Simulation summary

[HSE06] Y4PoTe3 [Pm-3m]: theoretical band gap = 0.0 eV
[r2SCAN] CuNiZr4 [I422]: density of states within about 0.2 eV of the Fermi level = 1.007 states/eV per atom
[PBEsol] Nb5AsTe2 [Cm], close pair: density of states within about 0.4 eV of the Fermi level = 0.725 states/eV per atom, interaction energy of the pair (negative for attraction) = 0.055 eV
[HSE06] In2Al5Sb7 [I-4m2], neutral Cu interstitial, 28-atom cell: theoretical gap between filled and empty levels = 0.000 eV